Computed values

(S4)(BBr4)2 (P-1) / r²SCAN+D4 / V/N: 28.1 Å³/atom
CsMnAuSe2 (Cmme) / r²SCAN+rVV10 / V/N: 28.0 Å³/atom
K2RuTaO6 (Fm-3m, No. 225) / r²SCAN / maximum on-site magnetic moment: 1.40 Bohr magnetons / magnetization: 0.00 T / energy of the lowest non-ferromagnetic order relative to the ferromagnetic state: -165 meV per magnetic atom
Li3Ni2Ga3O8 (R-3m, No. 166) / r²SCAN / V/N: 8.8 Å³/atom